First-principles data

## Zn2SSe (space group P-4m2, no. 115)
r2SCAN+D3(BJ) results
volume: 21 Å³ per atom